First-principles data

r2SCAN gives Pt₂HgBi (space group P6̄m2) a density of 15.40 g/cm³, an energy above competing phases of 14 meV/atom, a cohesive energy of 3.70 eV/atom and a states at Fermi level of 0.41 per eV per atom.